Calculated properties

Mg2CdZn2S5 in I-4m2, (100) surface, 3.9 Å film by r2SCAN+D3(BJ)-ATM => CBM depth below vacuum 3.19 eV
ordered HfS0.2Se1.6Te0.2 in Cm, sheet, thickness 1 layer by vdW-DF2 => CBM depth below vacuum 5.13 eV
cadmium(II) telluride (CdTe) in Pbca, (010) surface, 13.8 Å thick by HSE06 => CBM depth below vacuum 3.70 eV [experiment: CdTe (cubic, F-43m): electron affinity 4.4 eV]
indium monophosphide (InP) in P42/mnm, (001) surface, 14.6 Å thick by WC => CBM depth below vacuum 4.37 eV [experiment: InP (cubic, F-43m): electron affinity 4.4 eV]
NiCs2H4(100) in I4/mmm, 9.1 Å thick by HSEsol => CBM depth below vacuum 1.58 eV
CoPSe in Pbca, (001) surface, 11.1 Å film by HLE16 => CBM depth below vacuum 5.82 eV
CdAg2GeS4(100) in I-42m, 11.2 Å thick by PBEsol => CBM depth below vacuum 5.15 eV
Cd6SSe5(10-10) in P31m, 6.4 Å thick by HSE12s => CBM depth below vacuum 3.80 eV
Zn2SnCs2Te4(010) in C2/m, 4.5 Å thick by HSE06 => CBM depth below vacuum 2.59 eV
Al5P2AsSb2 in Imm2, (100) surface, 8.2 Å film by MS2 => CBM depth below vacuum 4.14 eV
CuNa2CsS2(100) in I4/mmm, 9.9 Å thick by HSE06 => CBM depth below vacuum 1.85 eV
Ta2S3(110) in P21/m, 11.4 Å thick by GAM => CBM depth below vacuum 3.44 eV